Sr2VS4 [Pnma, no. 62]; r2SCAN meta-GGA; density of states at the Fermi level 0.25 per eV per atom
Ba2Pt6GaSn [C2/m]; r2SCAN meta-GGA; avg. Bader charge (Ba) 1.39 e; avg. Bader charge (Pt) -0.69 e; avg. Bader charge (Ga) 0.64 e; avg. Bader charge (Sn) 0.73 e
MgCu2In2 [P-3m1, no. 164]; r2SCAN meta-GGA; reflectance at a wavelength of 450 nm 71 %; reflectance at a wavelength of 550 nm 65 %; reflectance at a wavelength of 633 nm 57 %; reflectance at a wavelength of 650 nm 56 %
Bi2CoO5 [C2/c]; r²SCAN+U; average Bader volume of Bi 18.1 Å^3; average Bader volume of Co 10.1 Å^3; average Bader volume of O 15.4 Å^3
SrAgZn11 [C2/m, no. 12]; r2SCAN meta-GGA; density of states at the Fermi level 0.33 per eV per atom
Mg2Ni4Si3 [Cmce]; r2SCAN meta-GGA; ħω_p (intraband, unscreened) 3.97 eV; minimum unscreened plasma energy over polarizations 3.52 eV; lowest plasmon energy ħω_pl 18.89 eV; plasmonic figure of merit −ε′/ε″ at 633 nm 0.29; solar absorptance of an opaque sample 36 %; T_lum (film thickness 10 nm) 28 %
La4GeBiN [Cmcm, no. 63]; r²SCAN+rVV10; magnitude of CQ(Bi) 110 MHz; highest nuclear quadrupole resonance frequency of bismuth 18.3 MHz; Vzz at the N nucleus 2.76 ×10²¹ V/m²; electric field gradient asymmetry η at the nitrogen nucleus 0.13; magnitude of CQ(N) 1.36 MHz; highest nuclear quadrupole resonance frequency of nitrogen 1.07 MHz
Sr3Co4Sn4 [I-43m, no. 217]; r²SCAN+SOC; Co orbital moment for magnetization along [111] 0.090 μ_B; Co orbital moment for magnetization along [1 −1 0] 0.089 μ_B